First-principles data

* the reaction BH* → B* + H* on Mo(321): rev-vdW-DF2 length of the breaking B-H bond in the transition state 1.79 angstrom, absolute value of the transition-state imaginary frequency, frozen slab 749 cm⁻¹, net Bader charge of the adsorbate at the transition state -0.94 e, zero-point energy contribution to the forward activation barrier -0.07 eV